- intermetallic Hf$_{3}$Ga$_{2}$ (#127): DFT (PBEsol) energy of formation -0.47 eV per atom
- intermetallic Y$_{2}$Pt$_{10}$In$_{3}$Ga (#38): SCAN+rVV10 (remark: doubtful: it includes the strain energy of another functional's geometry) energy of formation -0.79 eV per atom
- intermetallic TaNi$_{2}$ (#65): DFT (PBEsol) energy of formation -0.16 eV per atom
- Al$_{7}$Bi$_{3}$As$_{2}$Sb$_{2}$ (#160): WC (remark: doubtful: it includes the strain energy of another functional's geometry) energy of formation -0.09 eV per atom
- Cu$_{2}$InGaO$_{4}$ (copper indium gallium oxide) (#166): DFT (r2SCAN) energy of formation -1.36 eV per atom
- intermetallic NiCoSn$_{8}$ (#21): PET-OMat-S (machine-learned potential) energy of formation -0.08 eV per atom
- NaBa$_{3}$Ta$_{2}$O$_{9}$ (sodium barium tantalum oxide) (#164): DFT-LDA (remark: doubtful: it includes the strain energy of another functional's geometry) energy of formation -3.24 eV per atom
- Ca2Pd3Ga (R-3m): hybrid DFT (HSE06) energy of formation -0.90 eV per atom
- CuHg2InS4 (Pmn21): DFT (PBEsol) energy of formation -0.36 eV per atom
- BiAlCl$_{6}$ (bismuth aluminum chloride) (#148): hybrid DFT (HSE06) (remark: doubtful: it includes the strain energy of another functional's geometry) energy of formation -1.23 eV per atom
- intermetallic Sc$_{3}$Ag$_{2}$Cu (#164): OFR2 (remark: doubtful: it includes the strain energy of another functional's geometry) energy of formation -0.25 eV per atom
- TlInSe (thallium indium selenide) (#12): DFT (r2SCAN) energy of formation -0.42 eV per atom